DFT results

compound	case	functional	remark	minimum incident Xe ion energy to transfer the threshold displacement energy (any surviving defect) [eV]	minimum incident electron energy to transfer the threshold displacement energy (any surviving defect) [keV]
Si3N4	silicon recoil atom, β-Si3N4 lattice, 182 atoms, T = 0 K, primary knock-on atom with 4 bonds to N, launched along [-0.9 -0.1 1 -0.09] at 56° to the vector to a bonded neighbour, aimed to miss the N atom 3.0 Å ahead by 1.3 Å	r2SCAN molecular dynamics	not checked against measurements; the damage is inferred, as a replacement chain ran right across the periodic cell; from the kinematics of one head-on collision with a free atom	133	618